Q: What does PET-OMAD-S (machine-learned potential) give for tetragonal RhTa (space group P4/mmm, No. 123)?
A: The second-order elastic constant C44 is 95.73 GPa, the Poisson's ratio (Voigt–Reuss–Hill average) is 0.345, the longitudinal wave velocity of the polycrystalline aggregate is 4.728 km s⁻¹, the transverse elastic wave velocity in the polycrystal is 2.299 km s⁻¹ and the ΘD (elastic) is 309.3 K.

Task: estimate the r2SCAN+rVV10 result for a neutral tellurium-site vacancy (V_Te) (site 2 of 3) in trigonal ordered MoS0.5Te1.5 (space group P3m1, No. 156) (relative to the pure elements, supercell of 24 atoms) (remark: doubtful: it includes the strain energy of another functional's geometry).
Answer: defect formation energy 2.54 eV

Task: estimate the DFT-r2SCAN result for a neutral N vacancy (site 3 of 7) in Ga6AlN7 (space group Cm) (28-atom cell).
Answer: average outward movement of the atoms coordinating the defect site -0.047 Å and maximum displacement of a host atom from its unrelaxed position 0.072 Å

Task: estimate the PET-OMAD-S (machine-learned potential) result for tetragonal Br4Cs2I2Sn (space group I4/mmm, No. 139).
Answer: atomic volume 37.8 Å3/atom

Task: estimate the PBEsol+D3 result for the (010) surface of Al5As3Sb2 (space group Cm) (6.2 Å film) (remark: doubtful: it includes the strain energy of another functional's geometry).
Answer: surface energy 0.87 J/m²

Q: What does DD-RSH-CAM give for indium substituting for boron (In_B) (site 2 of 3) in monoclinic AlB5N6 (space group C2, No. 5) (1 out of 20)?
A: The calculated widest band gap in the vicinity of the Fermi level is 5.684 eV and the calculated E_gap (HOMO-LUMO) is 5.684 eV.

Task: estimate the TASK result for the trigonal Cl6CrNaTl2(10-10) surface (space group P-3m1, No. 164) (slab thickness = 11.9 Å).
Answer: magnetic moment per atom 0.30 μB/atom

Task: estimate the DFT-r2SCAN result for orthorhombic SeTeU (space group Pnma, No. 62).
Answer: electronic DOS in a window of about ±0.4 eV centered on the Fermi energy 0.729 states/eV per atom, spin polarisation of the electronic states near the Fermi level 86.63 % and largest single-site spin moment (m_max) 2.047 μB

Task: estimate the vdW-DF3-opt2 result for the (001) surface of V11Mo (space group Immm) (19.0 Å film).
Answer: electronic DOS in a window of about ±0.2 eV centered on the Fermi energy 1.596 states/eV per atom

Q: What does DFT-r2SCAN give for Ga substituting for Zn (next to 1 S and 3 Se) in MgZnSSe (space group Pm) (25% Ga)?
A: The unit-cell parameter a is 5.669 Å, the b-axis length is 4.016 Å, the lattice constant c is 8.166 Å, the mean distance between the dopant and its 4 nearest neighbours is 2.551 Å and the relative change in mean atomic volume is 2.438 %.

Task: estimate the optPBE-vdW result for the monoclinic Ta4Ti4W3(110) surface (space group C2/m, No. 12) (slab thickness = 8.9 Å).
Answer: electronic DOS in a window of about ±0.2 eV centered on the Fermi energy 1.290 states/eV per atom

Task: estimate the r2SCAN+D3(BJ)-ATM+SOC result for orthorhombic AuPd4W (space group Pmmm, No. 47) (remark: doubtful: it includes the strain energy of another functional's geometry).
Answer: formation energy per atom -0.08 eV/atom